Simulation summary

* Ca7MgZr12O32 [Cm]: HSE06 calculated Eg^SOC 5.38 eV
* InGa7(BF4)8 [I-42m]: HSE06 calculated Eg^SOC 5.48 eV
* Zn8PbGe3Si4P16 [I-4]: r2SCANh calculated Eg^SOC 1.64 eV, D_calc 4.08 g cm⁻³, formation energy with respect to competing phases 30 meV/atom
* Bi8ZrSi7O28 [Cm]: r2SCANh calculated Eg^SOC 2.96 eV, D_calc 6.43 g cm⁻³, formation energy with respect to competing phases 100 meV/atom